- TS of the protolysis PtF6(g) + HCOOH(g) → Pt(HCOO)F5(g) + HF(g), triplet channel: ωB97X-D3(BJ) r_Pt–F (breaking bond) 2.60 Å, Mayer bond index of the breaking Pt···F bond 0.16, r_H–O (breaking bond) 1.81 Å, Mayer bond index of the breaking H···O bond 0.03, length of the developing platinum–oxygen bond 2.68 Å, MBO of the forming Pt–O bond 0.11